{"formula": "silicon (Si)", "case": "substitutional sulfur atom, neutral", "xc": "PBEsol (partly with r²SCAN force constants) + T-matrix and Boltzmann transport", "remark": "the same calculation in r2SCAN missed its lab check; rough, as its electronic state depends on the k-points; the force constants are rough; sensitive to a small gap between the defect's levels", "κph (T = 300 K, n_def = 1 × 10¹⁷ cm⁻³) [W m⁻¹ K⁻¹]": 131, "κL at 300 K with 1 × 10¹⁸ defects/cm³ [W m⁻¹ K⁻¹]": 127, "phonon thermal conductivity at 300 K and a defect density of 1 × 10¹⁹ cm⁻³ [W m⁻¹ K⁻¹]": 104, "lattice heat conductivity for 1 × 10²⁰ defects per cubic centimetre at 300 K [W m⁻¹ K⁻¹]": 55.5}
{"formula": "4H-SiC", "sg": "P63mc", "case": "Na on C's site, 4H polytype, hexagonal (h) C site, charge +2, 1 unpaired electron, Na relaxed off the site, like an interstitial beside a vacancy, no free-carrier scattering, 1e20 defects/cm³", "xc": "PBEsol (partly with r²SCAN force constants) + T-matrix and Boltzmann transport", "remark": "the same calculation in r2SCAN missed its lab check on dopants that give free carriers; the defect's scattering is probably a little low; leaves out scattering by the defect's spin or reorientation; may not be converged in the phonon mesh; from a small supercell, whose images affect the defect strongly; rough, as a distortion around the defect is nearly unstable; sensitive to a small gap between the defect's levels", "300 K lattice thermal conductivity k⊥c [W m⁻¹ K⁻¹]": 134, "lattice thermal conductivity along the c axis at 300 K [W m⁻¹ K⁻¹]": 130}
{"formula": "zinc oxide (ZnO)", "case": "boron-on-oxygen substitution, charge +3, B relaxed off the site, like an interstitial beside a vacancy, no free-carrier scattering, 1e20 defects/cm³", "xc": "HSE06 (partly with r²SCAN force constants) + T-matrix and Boltzmann transport", "remark": "the same calculation in r2SCAN missed its lab check on dopants that give free carriers; the defect's scattering is probably a little low; from a small supercell, whose images affect the defect strongly; the force constants are rough", "300 K lattice thermal conductivity k⊥c [W m⁻¹ K⁻¹]": 20.6, "lattice thermal conductivity along the c axis at 300 K [W m⁻¹ K⁻¹]": 19.2}
{"formula": "β-silicon nitride", "case": "boron-on-silicon substitution, neutral, 1 unpaired electron, 1e20 defects/cm³", "xc": "r²SCAN + T-matrix and Boltzmann transport", "remark": "this method missed its lab check; leaves out scattering by the defect's spin or reorientation; this method makes the pure crystal's conductivity far too high", "300 K lattice thermal conductivity k⊥c [W m⁻¹ K⁻¹]": 110, "lattice thermal conductivity along the c axis at 300 K [W m⁻¹ K⁻¹]": 232}
{"formula": "gallium nitride (GaN)", "case": "interstitial iron atom, charge +1, 3 unpaired electrons, no free-carrier scattering, 1e20 defects/cm³, averaged over directions", "xc": "HSE06 (partly with r²SCAN force constants) + T-matrix and Boltzmann transport", "remark": "the same calculation in r2SCAN missed its lab check on dopants that give free carriers; the defect's scattering is probably a little low; leaves out scattering by the defect's spin or reorientation", "lattice thermal conductivity at 300 K with defect scattering from force-constant changes only (defect mass neglected) [W m⁻¹ K⁻¹]": 120}
{"formula": "MgO", "sg": "Fm-3m", "case": "Pd on Mg's site, charge +2, no free-carrier scattering, 1e20 defects/cm³", "xc": "PBEsol (partly with r²SCAN force constants) + T-matrix and Boltzmann transport", "remark": "the same calculation in r2SCAN missed its lab check on dopants that give free carriers; the defect's scattering is probably a little low", "LTC at 300 K with a 20 nm boundary MFP [W m⁻¹ K⁻¹]": 16.4, "LTC at 300 K with a 100 nm boundary MFP [W m⁻¹ K⁻¹]": 24.6, "LTC at 300 K with a 1000 nm boundary MFP [W m⁻¹ K⁻¹]": 32.1}
{"formula": "indium gallium zinc oxide (ZnInGaO4)", "sg": "No. 160", "case": "cerium-on-zinc substitution, ordered model, charge +2, no free-carrier scattering, 1e20 defects/cm³, averaged over directions", "xc": "HSE06 (partly with r²SCAN force constants) + T-matrix and Boltzmann transport", "remark": "the same calculation in r2SCAN missed its lab check on dopants that give free carriers; the defect's scattering is probably a little low; the real, disordered material conducts heat much less well", "κL (300 K, defect IFC perturbation only) [W m⁻¹ K⁻¹]": 17.2}